Task: estimate the r2SCAN meta-GGA result for La diffusion along the Σ5 (210)[001] symmetric tilt grain boundary in fcc Rh (remark: this method missed its lab check).
Answer: substitutional lanthanum energy relative to the most stable lanthanum state there 1.27 eV, relative stability of the La_Rh–V_Rh pair (energy above the most stable La state there) 0.00 eV and interstitial or interstitialcy La defect energy, with the most stable La state there as zero 2.19 eV